Computed values

marcasite-type RuAs2 (Pnnm) (+0.5% uniaxial strain along [010]) was studied in WC, where its lowest q = 0 optical phonon frequency ν_opt (minus sign if imaginary) equals 128.1 1/cm. Ru2Si5 (P4/mmm) was studied in MACE-MPA-0 (machine-learned potential), where its lowest q = 0 optical phonon frequency ν_opt (minus sign if imaginary) equals -25.63 1/cm. Pb2SnTiO6 (Pmm2) was studied in MACE-MPA-0 (machine-learned potential), where its lowest q = 0 optical phonon frequency ν_opt (minus sign if imaginary) equals -41.03 1/cm. orthorhombic GeO₈Si₃ (Immm) (6 GPa) was studied in GGA-PBEsol, where its lowest q = 0 optical phonon frequency ν_opt (minus sign if imaginary) equals 190.3 1/cm.